Simulation summary

[DFT (PBE)] WMoAl10 (P312, No. 149), Sn-on-Al substitution (site 5 of 5), substitution level 1/30: unit-cell parameter a = 4.943 Å, lattice constant c = 8.915 Å, mean distance between the dopant and its 12 nearest neighbours = 2.862 Å, volumetric strain based on volume per atom = 1.420 %
[DFT (PBEsol)] WMo3Pt2Ag2 (Pm, No. 6), Mg-on-Ag substitution (next to 2 Ag, 6 Mo and 4 Pt), with 25% magnesium: unit-cell parameter a = 5.555 Å, unit-cell edge length b = 4.502 Å, lattice constant c = 5.588 Å, mean distance between the dopant and its 12 nearest neighbours = 2.796 Å, volumetric strain based on volume per atom = 0.215 %
[DFT (PBEsol)] TiVO4(010) (Cmmm, No. 65), 13.0 Å thick: work function Φ = 5.32 eV
[DFT (PBEsol)] Ta2WNb3C3N3 (P31m, No. 157): cell volume per atom = 10.5 Å^3/atom
[r2SCAN+D3(BJ)] SnPtS2Se2 (P2/m, No. 10), isolated sheet, number of layers: 3 (remark: doubtful): direction-averaged hole mass m_h (harmonic mean) = 0.950 m0
[SCAN] Cd6Te5Se(10-10) (P31m, No. 157), 6.9 Å thick: calculated direct band gap = 1.941 eV
[DFT (PBE)] NiSi2 (Fm-3m), (111) surface, 12.6 Å film: work function Φ = 4.59 eV [lab value: NiSi2 (Fm-3m): work function 5.03 eV]
[PW91] Mg3HgSTe3(11-20) (P3m1, No. 156), 8.9 Å thick: electron affinity χ = 3.40 eV